crystal & symmetry & case & theory & remark & result & experiment \\
\hline
MoAlB4 & Immm & S substituting for B, 1 in 16 & r²SCAN & - & lattice constant a 2.981 angstrom; lattice constant b 5.229 angstrom; c 7.215 angstrom; average nearest-neighbor distance at the 3-coordinate dopant site 1.928 angstrom; relative change in volume per atom 8.959 % & - \\
tetragonal Sc5Al3N8 & #81 & point defect C_N (next to 2 Al and 2 Sc), 1 of 16 replaced & HSE & - & theoretical widest gap in the density of states around E_F 2.055 eV; theoretical HOMO-LUMO energy gap ΔE_HL 2.055 eV; total spin moment per cell 1 Bohr magnetons; largest local spin magnetic moment μ_spin 0.513 Bohr magnetons & - \\
tetragonal TaNi4Al5 & #123 & (110)-oriented surface, 8.0 Å thick & HSE12s & - & work function φ 4.6 eV & - \\
Hf2Zr16Zn3N3 & P1 & close pair & r²SCAN & - & lattice constant a 7.681 angstrom; lattice constant b 7.741 angstrom; c 8.886 angstrom; minimum distance between the two hafnium atoms 2.904 angstrom & - \\
triclinic Pd13B2 & #2 & point defect C_B, 1 of 4 replaced & OFR2 & doubtful: it includes the strain energy of another functional's geometry & ΔE_sub 1.5 eV & - \\
tetragonal Ru5Ir4 & #139 & (100)-oriented surface, 16.1 Å thick & HSE & - & theoretical band gap 0.0 eV & - \\
monoclinic CdIn4Sb4Se & #8 & point defect Ar_i×, 30-atom supercell, referenced to the pure elements & BEEF-vdW & doubtful: it includes the strain energy of another functional's geometry & formation enthalpy 2.2 eV & - \\
CaMgFe6O10 & Amm2 & - & r²SCAN & - & average volume per atom 10 Å3/atom & - \\
trigonal Al4AsSb3 & #156 & - & HSEsol & - & theoretical band gap 0.9 eV & - \\
CrB-type scandium monosilicide & - & point defect Bi_Sc, 25% Bi doping & WC & - & density of states N(E) averaged over approximately E_F ± 0.4 eV 0.520 states/eV per atom & - \\
Sn2Ge7C3 & Cm & neutral Ge vacancy (site 1 of 7), 48-atom cell & HSE & - & density of states N(E) averaged over approximately E_F ± 0.4 eV 0.135 states/eV per atom & - \\
tetragonal LaRuPdSi2 & #119 & (100)-oriented surface, 8.2 Å thick & vdW-DF2 & doubtful & density of states N(E) averaged over approximately E_F ± 0.2 eV 0.555 states/eV per atom & - \\
orthorhombic W3ReS4Se4 & #25 & point defect P_Se (site 2 of 2), 1 of 8 replaced & rVV10 & - & density of states N(E) averaged over approximately E_F ± 0.4 eV 0.360 states/eV per atom; total spin moment per cell 0.000 Bohr magnetons; largest local spin magnetic moment μ_spin 0.000 Bohr magnetons & - \\
SrCd2As2 & P-3m1 & Cu substituting for Cd, 1 in 12 & GGA-PBEsol & doubtful & ΔE_sub 0.8 eV & - \\
triclinic Mo2NiAl9 & #1 & point defect Al_Mo× (next to 9 Al and 3 Ni), 36 atoms per supercell & r²SCAN+rVV10 & - & density of states N(E) averaged over approximately E_F ± 0.4 eV 0.318 states/eV per atom & - \\
monoclinic Sr3Rh7Cu2 & #12 & point defect V_Rh× (7-fold site), 36 atoms per supercell & HSE12s & - & density of states N(E) averaged over approximately E_F ± 0.4 eV 0.561 states/eV per atom & - \\
orthorhombic Ra2MgSb2 & #72 & - & RS-DDH & - & theoretical widest gap in the density of states around E_F 1.236 eV; theoretical HOMO-LUMO energy gap ΔE_HL 1.236 eV & - \\
Fe2Pt3Ni3 & Pmmm & neutral Ni vacancy (site 3 of 3), 32-atom cell & r²SCAN & - & density of states N(E) averaged over approximately E_F ± 0.4 eV 0.600 states/eV per atom; spin polarization near E_F -54.97 %; total spin moment per cell 40.93 Bohr magnetons; largest local spin magnetic moment μ_spin 3.445 Bohr magnetons & - \\
tetragonal Ga5P4As & #119 & (100)-oriented surface, 7.8 Å thick & AM05 & - & theoretical lowest direct band-gap energy E_dir 1.584 eV & GaP0.8As0.2 (alloy, F-43m): smallest direct gap 2.44 eV (polycrystal, 1e+17 carriers per cm³, 300 K, electroreflectance) \\
monoclinic Hf2Zr3Se7Te3 & #8 & two-dimensional (2D) nanosheet, 2-layer slab & LDA & - & work function φ 5.3 eV & - \\
tetragonal ScPt2Zn & #139 & point defect V_Zn×, 32 atoms per supercell & HSE & - & density of states N(E) averaged over approximately E_F ± 0.4 eV 0.243 states/eV per atom & - \\
B3P2As & P3m1 & (11-20) surface, 9.8 Å film & SCAN & - & IP 5.6 eV & - \\
rhombohedral Ag2TeI6 & #148 & - & rVV10 & - & average volume per atom 36 Å3/atom & - \\
CsScMnBr6 & P312 & - & r²SCAN+rVV10 & - & largest local spin magnetic moment μ_spin 4.621 Bohr magnetons & - \\
CdHg5Te6 & P1 & neutral H interstitial, 24-atom cell, from the pure elements & r²SCAN & - & formation enthalpy 1.3 eV & - \\
NiAs-type aluminium arsenide & #194 & point defect Cr_Al, 1 of 18 replaced & HSE & - & density of states N(E) averaged over approximately E_F ± 0.4 eV 0.137 states/eV per atom; spin polarization near E_F 5.19 %; total spin moment per cell 2.864 Bohr magnetons; largest local spin magnetic moment μ_spin 3.262 Bohr magnetons & - \\
La2SiO5 & P21/c & Fe substituting for Si, 1 in 4 & r²SCAN & - & total spin moment per cell 4 Bohr magnetons; largest local spin magnetic moment μ_spin 2.923 Bohr magnetons & - \\
triclinic Sn4Si4C5Ge3 & #1 & - & v2-sregTM & doubtful & density of states N(E) averaged over approximately E_F ± 0.4 eV 0.104 states/eV per atom & - \\
rhombohedral Sc7NiBr12 & #148 & - & EV93 & - & largest local spin magnetic moment μ_spin 0.548 Bohr magnetons & - \\
Cu2ZnSnS4 & I-42m & Hf substituting for Sn, 20% Hf & HSE & - & theoretical widest gap in the density of states around E_F 1.513 eV; theoretical HOMO-LUMO energy gap ΔE_HL 1.513 eV & - \\
tetragonal Ga2Al3N5 & #139 & (001)-oriented surface, 10.3 Å thick & HSE & - & mean nearest-neighbour distance 2.038 angstrom; extent of the slab's atomic coordinates along the surface normal 8.364 angstrom; minimum interatomic distance 2.012 angstrom & - \\
cubic RhPtNiGa & #216 & point defect Ru_Pt, 1 of 8 replaced & r²SCAN & - & lattice constant a 5.974 angstrom; average nearest-neighbor distance at the 8-coordinate dopant site 2.552 angstrom; relative change in volume per atom -0.094 % & - \\